Calculated properties

YbGeP2 (space group P3m1), on the lattice of EuGeP2; r²SCAN; mean Fermi velocity 1.955 10⁵ m/s
L12 Ni3Ge (space group Pm-3m); LDA; mean Fermi velocity 1.677 10⁵ m/s